Calculated properties

Formula  Space group  System  Theory  Surface energy [J/m²]
B1 N1 Zr2(010) slab  Cmcm  -  r²SCAN  1.53
As1 P1 Si1 Zn1(221) slab  Cc  -  r²SCAN  0.91
Bi2TeSe2  Pnma  (301) surface  r2SCAN+rVV10  0.26
Cs2Te  Pnma  (011) surface  r²SCAN  0.17
C3 O2 Zr6(10-1) slab  C2/m  -  r²SCAN  1.72
Na2Bi4O7  C2/c  (110) surface  r2SCAN+rVV10  0.36
Ni2 Se3(10-13) slab  P-31c  -  r²SCAN  0.50
Ca1 Cl2 N2 Sr3(201) slab  Cm  -  r²SCAN  0.53